Calculated properties

Formula & Symmetry & System & Method & Result \\
\hline
Hg1 Se1 Te1 Zn1 & R3m & under uniaxial strain of +1% in the [11-20] direction & PBE & elastic strain energy 0.421 meV per atom; σ (uniaxial, tension positive) 0.459 GPa \\
O6 Si2 Ti1 & C222 & (001) in-plane biaxial strain of +2%, no out-of-plane cell relaxation & PBE0 & theoretical band gap 6.32 eV \\
TiVO4 & I-4m2 & started as Imm2 & PBEsol & average volume per atom 10.9 A^3/atom \\
KNaH2O2 & Pm & - & GW (G0W0 from PBE) & theoretical band gap 5.66 eV \\
PdNi & P-3m1 & - & PBE & bulk modulus B_0 174 GPa \\
Ba1 Fe1 O3 Pb1 & Imm2 & at 2.5 GPa & PBEsol & unit-cell edge length a 3.701 Å; b 3.919 Å; unit cell dimension c 13.03 Å; mass density 7.880 g/cc; mean nearest-neighbour distance 2.103 Å; mean bond length between the Fe site and its 4 nearest neighbours 1.904 Å \\
Al2 Cu4 Nb1 Ti1 & P4/mmm & - & PET-OMat-S (machine-learned potential) & isotropic shear modulus μ (Hill approximation) 47.37 GPa; Hill-averaged Young's modulus 127.8 GPa; elastic tensor component C11 229.2 GPa; elastic tensor component C12 64.48 GPa; elastic tensor component C13 128.5 GPa; elastic tensor component C33 168.9 GPa \\
Ge1 P2 Si1 & P3m1 & at 2 GPa & GLLB-SC & theoretical band gap 1.29 eV \\